DFT results

Calculations on the band of the rock of CH3 bonded to Al (mixed with the motion of the slab's own bonds; 3 modes per cell) at the reacting site after the step O-SiMe3* + AlMe3 → O-AlMe2* + SiMe4 (earlier: SiMe3(NMe2) binds at O-H and loses NMe2 as HNMe2) on α-cristobalite SiO2(101) with a single-silanol density of 4.9 nm⁻² (in-plane cell area of 1.6 nm²) with r2SCAN+rVV10 (remark: such values missed their lab check in r2SCAN+rVV10; the product may have lower forms; less sure, as it couples to atoms that were held) yield an intensity-weighted band centre (harmonic) of 617 cm⁻¹ and a harmonic frequency with H replaced by D of 499 cm⁻¹.